At the r²SCAN+rVV10 level, RbAgCu2Br4 (space group I222) shows a density-of-states mass of conduction electrons of 0.47 m_0, a Nc at 300 K of 8.1e+18 cm^-3, a ΔE to next CB of 1.31 eV, a hole effective mass of 1.5 m_0, a hole DOS effective mass of 1.4 m_0 and an effective DOS Nv (T = 300 K) of 4.3e+19 cm^-3. According to r²SCAN+U, Pr3Mn2Sb3O14 (space group R-3m) has a density-of-states mass of conduction electrons of 0.26 m_0, a Nc at 300 K of 3.4e+18 cm^-3, a ΔE to next CB (same spin) of 1.50 eV, a separation between the spin-up and spin-down conduction band minima of 0.09 eV, a hole effective mass of 8.1 m_0 and a hole DOS effective mass of 10 m_0. According to r²SCAN+rVV10, C11H10ClCuN3O2 (space group P-1) has a density-of-states mass of conduction electrons of 15 m_0, a Nc at 300 K of 1.4e+21 cm^-3, a ΔE to next CB (same spin) of 0.00 eV, a separation between the spin-up and spin-down conduction band minima of 1.55 eV, a hole effective mass of 9.8 m_0 and a hole DOS effective mass of 4.9 m_0. According to r²SCAN+rVV10, C24H28B2N4Ni (space group P-1) has a density-of-states mass of conduction electrons of 3.9 m_0, a Nc at 300 K of 1.9e+20 cm^-3, a ΔE to next CB of 0.08 eV, a hole DOS effective mass of 24 m_0, an effective DOS Nv (T = 300 K) of 2.9e+21 cm^-3 and an energy spacing of the two uppermost valence bands of 0.70 eV. At the r²SCAN+rVV10 level, 6H-CdI2 (space group P3m1) shows a density-of-states mass of conduction electrons of 1.3 m_0, a Nc at 300 K of 3.7e+19 cm^-3, a ΔE to next CB of 0.06 eV, a hole effective mass of 1.4 m_0, a hole DOS effective mass of 5.2 m_0 and an effective DOS Nv (T = 300 K) of 3e+20 cm^-3. At the r²SCAN+rVV10 level, C9H8ClNO3 (space group P-1) shows a density-of-states mass of conduction electrons of 5.9 m_0, a Nc at 300 K of 3.6e+20 cm^-3, a ΔE to next CB of 0.11 eV, a hole effective mass of 6.7 m_0, a hole DOS effective mass of 6.2 m_0 and an effective DOS Nv (T = 300 K) of 3.8e+20 cm^-3. At the r²SCAN+rVV10 level, Ba3In2As4 (space group C2/m) shows a density-of-states mass of conduction electrons of 0.63 m_0, a Nc at 300 K of 1.3e+19 cm^-3, a ΔE to next CB of 0.59 eV, a hole effective mass of 0.40 m_0, a hole DOS effective mass of 0.66 m_0 and an effective DOS Nv (T = 300 K) of 1.3e+19 cm^-3. According to r2SCAN, HgCd2O3 (space group R-3m) has a density-of-states mass of conduction electrons of 0.20 m_0, a Nc at 300 K of 2.2e+18 cm^-3, a ΔE to next CB of 3.34 eV, a hole effective mass of 1.1 m_0, a hole DOS effective mass of 5.7 m_0 and an effective DOS Nv (T = 300 K) of 3.4e+20 cm^-3. At the r²SCAN+rVV10 level, SrY2Se4 (space group Pnma) shows a density-of-states mass of conduction electrons of 0.61 m_0, a Nc at 300 K of 1.2e+19 cm^-3, a ΔE to next CB of 0.22 eV, a hole effective mass of 0.74 m_0, a hole DOS effective mass of 1.2 m_0 and an effective DOS Nv (T = 300 K) of 3.2e+19 cm^-3. At the r²SCAN+rVV10 level, K3Bi2CrSe6 (space group C2/m) shows a density-of-states mass of conduction electrons of 3.5 m_0, a Nc at 300 K of 1.6e+20 cm^-3, a ΔE to next CB (same spin) of 0.01 eV, a hole effective mass of 1.4 m_0, a hole DOS effective mass of 7.2 m_0 and an effective DOS Nv (T = 300 K) of 4.9e+20 cm^-3. At the r²SCAN+U+rVV10 level, K2InTiBr6 (space group P-1) shows a density-of-states mass of conduction electrons of 6.8 m_0, a Nc at 300 K of 4.5e+20 cm^-3, a ΔE to next CB (same spin) of 0.01 eV, a hole effective mass of 1.5 m_0, a hole DOS effective mass of 2.0 m_0 and an effective DOS Nv (T = 300 K) of 7.2e+19 cm^-3. According to r²SCAN+rVV10, LiPaSnS4 (space group Imma) has a density-of-states mass of conduction electrons of 8.1 m_0, a Nc at 300 K of 5.7e+20 cm^-3, a ΔE to next CB of 0.08 eV, a hole effective mass of 0.95 m_0, a hole DOS effective mass of 4.0 m_0 and an effective DOS Nv (T = 300 K) of 2e+20 cm^-3. At the r²SCAN+U level, ErCrO4 (space group I4_122) shows a density-of-states mass of conduction electrons of 6.0 m_0, a Nc at 300 K of 3.7e+20 cm^-3, a ΔE to next CB (same spin) of 0.26 eV, a separation between the spin-up and spin-down conduction band minima of 0.66 eV, a hole effective mass of 4.9 m_0 and a hole DOS effective mass of 7.5 m_0. According to r2SCAN, Li3LaNp2S6 (space group C2/m) has a density-of-states mass of conduction electrons of 1.1 m_0, a Nc at 300 K of 2.8e+19 cm^-3, a ΔE to next CB (same spin) of 0.00 eV, a hole effective mass of 13 m_0, a hole DOS effective mass of 11 m_0 and an effective DOS Nv (T = 300 K) of 9.7e+20 cm^-3. At the r²SCAN+rVV10 level, Tl3YCl6 (space group C2) shows a density-of-states mass of conduction electrons of 1.0 m_0, a Nc at 300 K of 2.7e+19 cm^-3, a ΔE to next CB of 0.53 eV, a hole effective mass of 2.7 m_0, a hole DOS effective mass of 7.0 m_0 and an effective DOS Nv (T = 300 K) of 4.7e+20 cm^-3. According to r2SCAN, LiBiB2O5 (space group C2/c) has a density-of-states mass of conduction electrons of 1.8 m_0, a Nc at 300 K of 6.1e+19 cm^-3, a ΔE to next CB of 1.12 eV, a hole effective mass of 3.4 m_0, a hole DOS effective mass of 5.4 m_0 and an effective DOS Nv (T = 300 K) of 3.1e+20 cm^-3.